PBEsol with the coupling to phonons gives yttrium zirconium copper silicide (YZrCu$_4$Si$_4$) (P4/mmm, No. 123) a Sommerfeld coefficient γ of 6.45 mJ/(mol K²).
PBEsol with the coupling to phonons gives Hf$_2$Hg intermetallic (I4/mmm, No. 139) a Sommerfeld coefficient γ of 12.42 mJ/(mol K²).
PBEsol with the coupling to phonons predicts that LuZrGe (I4/mmm) has a Sommerfeld coefficient γ of 10.59 mJ/(mol K²).